At the DFT-r2SCAN level, a (100)-oriented surface of tetragonal Pb<sub>4</sub>CdS<sub>5</sub> (#87) (9.2 Å film) shows an electron affinity of 3.25 eV.
According to HSEsol, tetragonal LaTaGe (#129) has a calculated energy gap of 0.00 eV.
At the DFT-HSE06 level, a (110)-oriented surface of tetragonal MgTaPt<sub>2</sub> (#123) (12.1 Å film) shows a mean density of states in a window of roughly ±0.2 eV centred on E<sub>F</sub> of 0.471 states/eV per atom.
According to DFT (LDA), a (001)-oriented surface of tetragonal WCr (#129) (18.0 Å film) (remark: doubtful: it includes the strain energy of another functional's geometry) has a surface formation energy of 4.20 J m-2.